[DFT (PBE)] InB₂N₃ (Cm, #8): volume = 11.0 Å³/atom
[DFT-LDA] ordered CdS₀.₂₅Se₀.₇₅ (Cm, #8), As-for-Se substitution (As_Se) (site 2 of 3), As doping level: 8.33%: lattice constant a = 15.65 Å, lattice constant b = 4.162 Å, lattice constant c = 7.322 Å, mean distance from the doped site to its 4 nearest neighbours = 2.552 Å, change in volume per atom = -0.171 %
[PET-OMat-S (machine-learned potential)] ordered Sc₀.₁₂₅Ga₀.₃₇₅Al₀.₅N (R3̄m, #166): formation energy = -0.85 eV/atom
[LDA+U] TiGeN₂O (Cm, #8), C-for-N substitution (C_N) (4-fold site), C doping level: 8.33%: net spin moment of the cell = 0.999 μB, largest spin moment on one atom = 0.265 μB